Calculated properties

tetragonal BaSrTi₂O₆ (BST 50/50) (I4mm) | the study of doping limits (r2SCAN, against HSE06's band edges) | n-type doping limit below the conduction band minimum -1.10 eV | E_pin(p-type) − E_VBM 0.97 eV
trigonal TlPt₂Se₃ (P3̄m1) | the study of doping limits (r2SCAN+rVV10, against HSE06's band edges) | n-type doping limit below the conduction band minimum -0.31 eV | E_pin(p-type) − E_VBM -1.00 eV
tetragonal CuHg₂GaS₄ (I4̄) | the study of doping limits (r2SCAN, against HSE06's band edges) | n-type doping limit below the conduction band minimum -0.09 eV | E_pin(p-type) − E_VBM 0.25 eV
rhombohedral HgGa₄As₄Se (R3m) | the study of doping limits (r2SCAN+rVV10, against HSE06's band edges) | n-type doping limit below the conduction band minimum 0.05 eV | E_pin(p-type) − E_VBM 0.54 eV
Cd5TeS4 (I-4m2) | the study of doping limits (r2SCAN, against HSE06's band edges) | n-type doping limit below the conduction band minimum -0.58 eV | E_pin(p-type) − E_VBM -0.28 eV | lesser of the p-type doping limit above EV and the n-type doping limit below EC -0.58 eV
trigonal Mg₄CdTe₅ (P3m1) | the study of doping limits (r2SCAN+rVV10, against HSE06's band edges) | n-type doping limit below the conduction band minimum 0.206 eV
triclinic SrPbO₃ (strontium metaplumbate) (P1̄) | the study of doping limits (r2SCAN, against HSE06's band edges) | n-type doping limit below the conduction band minimum -0.54 eV
trigonal Cd₅Se₄S (P3m1) | the study of doping limits (r2SCAN, against HSE06's band edges) | n-type doping limit below the conduction band minimum -0.87 eV | E_pin(p-type) − E_VBM -0.25 eV | lesser of the p-type doping limit above EV and the n-type doping limit below EC -0.87 eV
orthorhombic Cu₂SnSeS₂ (Cmc2₁) | the study of doping limits (r2SCAN, against HSE06's band edges) | n-type doping limit below the conduction band minimum -0.206 eV | E_pin(p-type) − E_VBM -0.45 eV
monoclinic LaIn₃S₆ (P2₁/m) | the study of doping limits (r2SCAN, against HSE06's band edges) | n-type doping limit below the conduction band minimum -0.05 eV
tetragonal CuZn₂GaTe₄ (I4̄2m) | the study of doping limits (r2SCAN, against HSE06's band edges) | n-type doping limit below the conduction band minimum 0.82 eV | E_pin(p-type) − E_VBM 0.07 eV | larger of the doping-limit offsets EC − E_lim(n) and E_lim(p) − EV 0.82 eV
orthorhombic Sr₃InP₃ (Pnma) | the study of doping limits (r2SCAN+rVV10, against HSE06's band edges) | n-type doping limit below the conduction band minimum -0.255 eV | E_pin(p-type) − E_VBM 0.10 eV
monoclinic BaGa₂As₂ (P2₁/c) | the study of doping limits (r2SCAN, against HSE06's band edges) | n-type doping limit below the conduction band minimum 0.216 eV | E_pin(p-type) − E_VBM -0.44 eV
orthorhombic K₂MgSe₂ (Ibam) | the study of doping limits (r2SCAN+rVV10, against HSE06's band edges) | n-type doping limit below the conduction band minimum -0.15 eV | E_pin(p-type) − E_VBM 0.06 eV
orthorhombic Cu₂GeTeS₂ (Imm2) | the study of doping limits (r2SCAN, against HSE06's band edges) | n-type doping limit below the conduction band minimum 0.26 eV | E_pin(p-type) − E_VBM -0.49 eV | larger of the doping-limit offsets EC − E_lim(n) and E_lim(p) − EV 0.26 eV
monoclinic CaTm₂Te₄ (P2/m) | the study of doping limits (r2SCAN+rVV10, against HSE06's band edges) | n-type doping limit below the conduction band minimum -0.47 eV | E_pin(p-type) − E_VBM 0.22 eV | lesser of the p-type doping limit above EV and the n-type doping limit below EC -0.47 eV